Calculations on BaNi4Ga6 in P-6m2 with DFT-r2SCAN yield a width of the energy range where the principal components of Re ε differ in sign of 0.00 eV and a mean imaginary dielectric constant ε₂ due to interband transitions at wavelengths of 800 to 2500 nm of 50. Calculations on orthorhombic CsCuNpS₃ in Cmcm with r2SCAN+rVV10 yield an onset of opposite-spin states below the top of the valence band of 0.25 eV and an absolute difference between majority- and minority-spin CBM energies of 0.65 eV. Calculations on NbVO4 in C2 with r2SCAN+U yield a magnetic polarization J of 0.32 T. Calculations on monoclinic HO₄STl in P2₁/c with r2SCAN+rVV10 yield a Tl 6s PDOS per atom integrated over occupied states of 1.9, a DOS-weighted average of E − E_VBM over occupied Tl 6s states of -1.79 eV, a Tl 6p PDOS per atom integrated over occupied states of 0.5, a DOS-weighted average of E − E_VBM over occupied Tl 6p states of -3.84 eV, a H 1s PDOS per atom integrated over occupied states of 0.4 and a DOS-weighted average of E − E_VBM over occupied H 1s states of -8.45 eV.